[PBE] IrTiSi2 (100) (space group No. 31), d_slab = 7.9 Å: mean nearest-neighbor separation = 2.450 Å, film thickness measured between the outermost atomic centers = 6.257 Å, separation of the closest pair of atoms = 2.320 Å
[PBE] Cu2O (space group Pn-3m), (111) surface, 10.0 Å film: mean nearest-neighbor separation = 1.859 Å, film thickness measured between the outermost atomic centers = 8.791 Å, separation of the closest pair of atoms = 1.832 Å
[PBEsol] Ag2CuAl (space group P3m1), (11-20) surface, 5.7 Å film: mean nearest-neighbor separation = 2.517 Å, film thickness measured between the outermost atomic centers = 4.145 Å, separation of the closest pair of atoms = 2.393 Å
[PBEsol] TaNb3N4 (space group Imm2), (100) surface, 5.9 Å film: mean nearest-neighbor separation = 2.060 Å, film thickness measured between the outermost atomic centers = 4.375 Å, separation of the closest pair of atoms = 1.991 Å